Relaxed structures from a DFT study of atomic H adsorbed on Ni-terminated δ-Ni2Si(100) (axes b < a < c) precovered with 2.9 PF3 per nm²

They can include metastable forms and reference structures, such as a clean host or a free molecule. Learned potentials proposed many of the starting structures, and made any amorphous part.

A slab (F9HNi48P3Si24), relaxed in rev-vdW-DF2 with the first 32 atoms held:
85
Lattice="10.2355 0 0 -0.551 10.2207 0 0 0 22.5" pbc="T T F"
Ni 0.311 1.679 6
Ni 7.85 4.234 6
Ni 5.154 6.789 6
Ni 2.457 9.344 6
Ni 4.737 0.949 6.646
Ni 2.041 3.504 6.646
Ni 9.58 6.059 6.646
Ni 6.883 8.614 6.646
Si 9.008 0.055 6.872
Si 6.311 2.61 6.872
Si 3.615 5.165 6.872
Si 0.918 7.72 6.872
Si 2.542 1.332 7.232
Si -0.155 3.887 7.232
Si 7.384 6.443 7.232
Si 4.687 8.998 7.232
Ni 8.507 2.226 7.459
Ni 5.81 4.782 7.459
Ni 3.114 7.337 7.459
Ni 0.417 9.892 7.459
Ni 6.777 0.401 8.104
Ni 4.081 2.956 8.104
Ni 1.384 5.511 8.104
Ni 8.923 8.067 8.104
Ni 0.762 2.154 8.508
Ni 8.3 4.709 8.508
Ni 5.604 7.264 8.508
Ni 2.907 9.819 8.508
Ni 9.268 0.329 9.154
Ni 6.571 2.884 9.154
Ni 3.874 5.439 9.154
Ni 1.178 7.994 9.154
Si 5 1.218 9.325
Si 2.295 3.773 9.299
Si 9.835 6.327 9.299
Si 7.138 8.891 9.325
Si 8.729 2.461 9.793
Si 6.037 5.021 9.795
Si 3.354 7.59 9.758
Si 0.644 10.132 9.795
Ni 2.777 1.578 9.915
Ni 0.081 4.136 9.895
Ni 7.617 6.69 9.915
Ni 4.922 9.245 9.933
Ni 1.832 5.985 10.521
Ni 7.186 0.832 10.573
Ni 4.495 3.376 10.562
Ni 9.32 8.502 10.562
Ni 0.353 1.734 11.047
Ni 7.903 4.279 11.047
Ni 5.122 6.822 11.083
Ni 2.492 9.314 11.083
Ni 4.707 0.922 11.547
Ni 2.014 3.514 11.52
Ni 9.591 6.033 11.52
Ni 6.858 8.583 11.547
Si 3.578 5.11 12.102
Si 0.865 7.681 12.101
Si 2.526 1.325 12.224
Ni 8.49 2.208 12.234
Si 6.236 2.53 12.204
Si -0.156 3.886 12.224
Ni 5.811 4.75 12.235
Si 7.378 6.426 12.224
Ni 0.385 9.891 12.235
Si 8.382 10.196 12.203
Si 4.666 8.975 12.263
Ni 3.076 7.297 12.458
Ni 4.025 2.953 12.942
Ni 1.399 5.527 12.928
Ni 8.923 8.011 12.942
Ni 6.753 0.375 12.967
H 2.388 6.57 13.754
P 6.906 0.535 15.033
P 3.647 3.089 14.98
P 9.086 7.643 14.979
F 2.213 3.593 15.416
F 9.672 6.239 15.415
F 8.315 0.301 15.71
F 6.596 1.928 15.712
F 3.697 1.794 15.88
F 4.498 4.048 15.895
F 7.794 7.62 15.885
F -0.237 8.547 15.891
F 5.494 9.844 15.988

A slab (F9HNi48P3Si24), relaxed in rev-vdW-DF2 with the first 32 atoms held:
85
Lattice="10.2355 0 0 -0.551 10.2207 0 0 0 22.5" pbc="T T F"
Ni 0.311 1.679 6
Ni 7.85 4.234 6
Ni 5.154 6.789 6
Ni 2.457 9.344 6
Ni 4.737 0.949 6.646
Ni 2.041 3.504 6.646
Ni 9.58 6.059 6.646
Ni 6.883 8.614 6.646
Si 9.008 0.055 6.872
Si 6.311 2.61 6.872
Si 3.615 5.165 6.872
Si 0.918 7.72 6.872
Si 2.542 1.332 7.232
Si -0.155 3.887 7.232
Si 7.384 6.443 7.232
Si 4.687 8.998 7.232
Ni 8.507 2.226 7.459
Ni 5.81 4.782 7.459
Ni 3.114 7.337 7.459
Ni 0.417 9.892 7.459
Ni 6.777 0.401 8.104
Ni 4.081 2.956 8.104
Ni 1.384 5.511 8.104
Ni 8.923 8.067 8.104
Ni 0.762 2.154 8.508
Ni 8.3 4.709 8.508
Ni 5.604 7.264 8.508
Ni 2.907 9.819 8.508
Ni 9.268 0.329 9.154
Ni 6.571 2.884 9.154
Ni 3.874 5.439 9.154
Ni 1.178 7.994 9.154
Si 5 1.214 9.345
Si 2.298 3.78 9.309
Si 9.841 6.331 9.309
Si 7.133 8.891 9.345
Si 8.731 2.463 9.794
Si 6.035 5.006 9.791
Si 3.346 7.582 9.784
Si 0.63 10.128 9.791
Ni 2.774 1.581 9.906
Ni 0.085 4.14 9.902
Ni 7.62 6.688 9.906
Ni 4.914 9.236 9.968
Ni 7.186 0.832 10.57
Ni 4.483 3.376 10.576
Ni 1.833 5.985 10.56
Ni 9.32 8.491 10.576
Ni 5.207 6.822 10.998
Ni 2.486 9.4 10.998
Ni 0.344 1.72 11.05
Ni 7.889 4.269 11.05
Ni 2.017 3.486 11.525
Ni 9.563 6.034 11.525
Ni 4.711 0.928 11.578
Ni 6.863 8.587 11.578
Si 2.531 1.318 12.227
Ni 8.482 2.2 12.239
Si 6.239 2.553 12.219
Si -0.174 3.867 12.223
Ni 5.787 4.767 12.226
Si 3.545 5.114 12.191
Si 7.371 6.431 12.227
Si 0.87 7.648 12.191
Ni 0.403 9.868 12.226
Si 8.404 10.2 12.219
Ni 3.108 7.331 12.278
Si 4.696 9.007 12.32
Ni 1.339 5.464 12.891
Ni 6.777 0.401 12.977
Ni 4.025 2.955 12.965
Ni 8.925 8.011 12.965
H 3.862 8.126 13.486
P 6.898 0.528 15.043
P 3.644 3.105 15.001
P 9.094 7.639 15.001
F 2.226 3.668 15.427
F 9.732 6.253 15.428
F 8.292 0.278 15.744
F 6.573 1.908 15.744
F 3.64 1.814 15.91
F 4.522 4.037 15.918
F 7.805 7.566 15.909
F -0.258 8.566 15.918
F 5.466 9.82 15.965

A slab (F9HNi48P3Si24), relaxed in rev-vdW-DF2 with the first 32 atoms held:
85
Lattice="10.2355 0 0 -0.551 10.2207 0 0 0 22.5" pbc="T T F"
Ni 0.311 1.679 6
Ni 7.85 4.234 6
Ni 5.154 6.789 6
Ni 2.457 9.344 6
Ni 4.737 0.949 6.646
Ni 2.041 3.504 6.646
Ni 9.58 6.059 6.646
Ni 6.883 8.614 6.646
Si 9.008 0.055 6.872
Si 6.311 2.61 6.872
Si 3.615 5.165 6.872
Si 0.918 7.72 6.872
Si 2.542 1.332 7.232
Si -0.155 3.887 7.232
Si 7.384 6.443 7.232
Si 4.687 8.998 7.232
Ni 8.507 2.226 7.459
Ni 5.81 4.782 7.459
Ni 3.114 7.337 7.459
Ni 0.417 9.892 7.459
Ni 6.777 0.401 8.104
Ni 4.081 2.956 8.104
Ni 1.384 5.511 8.104
Ni 8.923 8.067 8.104
Ni 0.762 2.154 8.508
Ni 8.3 4.709 8.508
Ni 5.604 7.264 8.508
Ni 2.907 9.819 8.508
Ni 9.268 0.329 9.154
Ni 6.571 2.884 9.154
Ni 3.874 5.439 9.154
Ni 1.178 7.994 9.154
Si 4.998 1.222 9.323
Si 2.294 3.773 9.305
Si 9.834 6.327 9.305
Si 7.142 8.889 9.323
Si 8.725 2.457 9.799
Si 6.04 5.017 9.794
Si 3.355 7.592 9.761
Si 0.64 10.134 9.794
Ni 2.773 1.579 9.917
Ni 0.079 4.134 9.903
Ni 7.617 6.686 9.918
Ni 4.927 9.251 9.92
Ni 1.829 5.981 10.507
Ni 7.183 0.829 10.583
Ni 4.498 3.374 10.564
Ni 9.318 8.506 10.563
Ni 0.347 1.735 11.049
Ni 7.904 4.273 11.049
Ni 5.137 6.821 11.072
Ni 2.49 9.33 11.072
Ni 4.701 0.934 11.542
Ni 2.013 3.509 11.529
Ni 9.586 6.032 11.53
Ni 6.871 8.577 11.543
Si 3.581 5.113 12.076
Si 0.869 7.684 12.075
Si 2.525 1.335 12.235
Ni 8.482 2.2 12.247
Si -0.159 3.883 12.237
Ni 5.817 4.751 12.235
Si 7.388 6.426 12.237
Si 4.659 8.967 12.223
Ni 0.386 9.897 12.235
Si 8.376 10.192 12.248
Si 6.233 2.524 12.25
Ni 3.077 7.298 12.417
Ni 1.399 5.527 12.908
Ni 6.726 0.346 12.96
Ni 4.028 2.972 12.954
Ni 8.942 8.016 12.954
H 2.399 6.583 13.71
P 6.496 0.106 15.005
P 3.819 3.21 15.011
P 9.2 7.836 15.012
F 5.058 0.307 15.627
F 3.188 4.554 15.55
F 0.347 7.293 15.55
F 6.231 8.904 15.631
F 2.911 2.215 15.833
F 8.266 6.877 15.845
F 5.094 3.191 15.941
F 9.108 9.116 15.931
F 7.313 0.976 16.032

A slab (F9HNi48P3Si24), relaxed in rev-vdW-DF2 with the first 32 atoms held:
85
Lattice="10.2355 0 0 -0.551 10.2207 0 0 0 22.5" pbc="T T F"
Ni 0.311 1.679 6
Ni 7.85 4.234 6
Ni 5.154 6.789 6
Ni 2.457 9.344 6
Ni 4.737 0.949 6.646
Ni 2.041 3.504 6.646
Ni 9.58 6.059 6.646
Ni 6.883 8.614 6.646
Si 9.008 0.055 6.872
Si 6.311 2.61 6.872
Si 3.615 5.165 6.872
Si 0.918 7.72 6.872
Si 2.542 1.332 7.232
Si -0.155 3.887 7.232
Si 7.384 6.443 7.232
Si 4.687 8.998 7.232
Ni 8.507 2.226 7.459
Ni 5.81 4.782 7.459
Ni 3.114 7.337 7.459
Ni 0.417 9.892 7.459
Ni 6.777 0.401 8.104
Ni 4.081 2.956 8.104
Ni 1.384 5.511 8.104
Ni 8.923 8.067 8.104
Ni 0.762 2.154 8.508
Ni 8.3 4.709 8.508
Ni 5.604 7.264 8.508
Ni 2.907 9.819 8.508
Ni 9.268 0.329 9.154
Ni 6.571 2.884 9.154
Ni 3.874 5.439 9.154
Ni 1.178 7.994 9.154
Si 4.998 1.222 9.322
Si 2.294 3.773 9.305
Si 9.834 6.327 9.305
Si 7.142 8.889 9.322
Si 8.725 2.457 9.799
Si 6.04 5.017 9.794
Si 3.355 7.592 9.76
Si 0.64 10.134 9.794
Ni 2.772 1.578 9.918
Ni 0.079 4.134 9.904
Ni 7.617 6.686 9.918
Ni 4.927 9.251 9.919
Ni 1.829 5.981 10.506
Ni 7.183 0.829 10.583
Ni 4.498 3.374 10.563
Ni 9.318 8.506 10.563
Ni 0.346 1.733 11.049
Ni 7.903 4.271 11.049
Ni 5.136 6.821 11.073
Ni 2.489 9.329 11.073
Ni 4.7 0.935 11.542
Ni 2.012 3.508 11.529
Ni 9.585 6.032 11.53
Ni 6.871 8.576 11.542
Si 3.58 5.113 12.074
Si 0.868 7.683 12.074
Si 2.525 1.335 12.237
Ni 8.48 2.199 12.248
Si 6.233 2.524 12.248
Si -0.16 3.882 12.238
Ni 5.816 4.752 12.236
Si 7.387 6.427 12.238
Si 4.657 8.966 12.219
Ni 0.386 9.896 12.236
Si 8.375 10.192 12.248
Ni 3.076 7.297 12.42
Ni 1.397 5.525 12.906
Ni 6.723 0.344 12.959
Ni 4.029 2.973 12.952
Ni 8.943 8.017 12.953
H 2.393 6.579 13.71
P 6.471 0.078 15
P 3.855 3.226 15.011
P 9.203 7.859 15.013
F 5.025 0.274 15.606
F 3.286 4.596 15.555
F 0.367 7.367 15.557
F 6.193 8.865 15.605
F 2.925 2.269 15.851
F 5.144 3.162 15.921
F 8.299 6.878 15.853
F 9.069 9.143 15.92
F 7.278 0.927 16.051

A slab (F9HNi48P3Si24), relaxed in rev-vdW-DF2 with the first 32 atoms held:
85
Lattice="10.2355 0 0 -0.551 10.2207 0 0 0 22.5" pbc="T T F"
Ni 0.311 1.679 6
Ni 7.85 4.234 6
Ni 5.154 6.789 6
Ni 2.457 9.344 6
Ni 4.737 0.949 6.646
Ni 2.041 3.504 6.646
Ni 9.58 6.059 6.646
Ni 6.883 8.614 6.646
Si 9.008 0.055 6.872
Si 6.311 2.61 6.872
Si 3.615 5.165 6.872
Si 0.918 7.72 6.872
Si 2.542 1.332 7.232
Si -0.155 3.887 7.232
Si 7.384 6.443 7.232
Si 4.687 8.998 7.232
Ni 8.507 2.226 7.459
Ni 5.81 4.782 7.459
Ni 3.114 7.337 7.459
Ni 0.417 9.892 7.459
Ni 6.777 0.401 8.104
Ni 4.081 2.956 8.104
Ni 1.384 5.511 8.104
Ni 8.923 8.067 8.104
Ni 0.762 2.154 8.508
Ni 8.3 4.709 8.508
Ni 5.604 7.264 8.508
Ni 2.907 9.819 8.508
Ni 9.268 0.329 9.154
Ni 6.571 2.884 9.154
Ni 3.874 5.439 9.154
Ni 1.178 7.994 9.154
Si 5.001 1.226 9.328
Si 2.3 3.78 9.31
Si 9.83 6.331 9.326
Si 7.145 8.88 9.343
Si 8.73 2.449 9.79
Si 6.033 5.017 9.793
Si 3.334 7.58 9.781
Si 0.644 10.132 9.795
Ni 2.787 1.59 9.907
Ni 0.079 4.132 9.902
Ni 4.919 9.246 9.92
Ni 7.608 6.681 9.95
Ni 1.788 5.959 10.533
Ni 7.186 0.809 10.574
Ni 4.506 3.422 10.612
Ni 9.344 8.493 10.571
Ni 7.901 4.258 10.997
Ni 5.183 6.842 11.002
Ni 0.349 1.716 11.051
Ni 2.497 9.389 11.054
Ni 2.015 3.488 11.525
Ni 4.724 0.938 11.55
Ni 9.549 6.023 11.551
Ni 6.865 8.587 11.576
Si 2.529 1.32 12.218
Ni 8.477 2.202 12.221
Si 6.233 2.55 12.228
Si -0.18 3.868 12.23
Si 3.558 5.096 12.212
Ni 3.097 7.311 12.224
Si 0.866 7.656 12.187
Si 4.686 8.988 12.247
Si 8.398 10.203 12.216
Ni 5.808 4.771 12.277
Si 7.384 6.445 12.297
Ni 0.4 9.875 12.25
Ni 1.355 5.473 12.87
Ni 6.759 0.392 12.978
Ni 4.014 2.924 12.986
Ni 8.93 8.033 12.969
H 6.56 5.57 13.477
P 6.879 0.521 15.048
P 3.599 3.045 15.018
P 9.14 7.7 15.004
F 2.166 3.582 15.425
F 9.821 6.336 15.436
F 8.284 0.309 15.742
F 6.523 1.891 15.75
F 3.597 1.742 15.909
F 7.868 7.602 15.933
F -0.224 8.661 15.898
F 4.448 3.977 15.963
F 5.477 9.788 15.971

A slab (F9Ni48P3Si24), relaxed in rev-vdW-DF2 with the first 32 atoms held:
84
Lattice="10.2355 0 0 -0.551 10.2207 0 0 0 22.5" pbc="T T F"
Ni 0.311 1.679 6
Ni 7.85 4.234 6
Ni 5.154 6.789 6
Ni 2.457 9.344 6
Ni 4.737 0.949 6.646
Ni 2.041 3.504 6.646
Ni 9.58 6.059 6.646
Ni 6.883 8.614 6.646
Si 9.008 0.055 6.872
Si 6.311 2.61 6.872
Si 3.615 5.165 6.872
Si 0.918 7.72 6.872
Si 2.542 1.332 7.232
Si -0.155 3.887 7.232
Si 7.384 6.443 7.232
Si 4.687 8.998 7.232
Ni 8.507 2.226 7.459
Ni 5.81 4.782 7.459
Ni 3.114 7.337 7.459
Ni 0.417 9.892 7.459
Ni 6.777 0.401 8.104
Ni 4.081 2.956 8.104
Ni 1.384 5.511 8.104
Ni 8.923 8.067 8.104
Ni 0.762 2.154 8.508
Ni 8.3 4.709 8.508
Ni 5.604 7.264 8.508
Ni 2.907 9.819 8.508
Ni 9.268 0.329 9.154
Ni 6.571 2.884 9.154
Ni 3.874 5.439 9.154
Ni 1.178 7.994 9.154
Si 4.998 1.222 9.32
Si 2.296 3.776 9.303
Si 9.838 6.328 9.303
Si 7.141 8.889 9.32
Si 8.726 2.457 9.794
Si 6.03 5.014 9.795
Si 3.342 7.578 9.783
Si 0.638 10.124 9.795
Ni 2.775 1.577 9.906
Ni 0.075 4.13 9.904
Ni 7.616 6.688 9.906
Ni 4.92 9.243 9.921
Ni 1.805 5.956 10.531
Ni 7.18 0.826 10.571
Ni 4.478 3.394 10.574
Ni 9.339 8.487 10.574
Ni 0.342 1.714 11.05
Ni 7.883 4.266 11.051
Ni 5.19 6.829 11.055
Ni 2.495 9.382 11.055
Ni 4.72 0.937 11.542
Ni 2.013 3.483 11.518
Ni 9.56 6.03 11.518
Ni 6.872 8.596 11.542
Si 2.528 1.318 12.218
Ni 8.479 2.197 12.236
Si 6.236 2.545 12.211
Si -0.178 3.863 12.225
Ni 5.79 4.761 12.245
Si 3.55 5.101 12.187
Si 7.371 6.428 12.219
Ni 3.092 7.314 12.241
Si 0.857 7.652 12.187
Si 4.682 8.992 12.242
Ni 0.397 9.871 12.245
Si 8.396 10.197 12.211
Ni 1.345 5.47 12.86
Ni 6.757 0.379 12.97
Ni 4.023 2.936 12.959
Ni 8.905 8.008 12.959
P 6.883 0.512 15.039
P 3.633 3.061 14.995
P 9.055 7.627 14.995
F 2.205 3.598 15.419
F 9.671 6.231 15.418
F 8.282 0.268 15.734
F 6.563 1.896 15.734
F 3.645 1.762 15.89
F 4.493 3.998 15.926
F 7.758 7.566 15.892
F -0.292 8.538 15.924
F 5.458 9.809 15.97
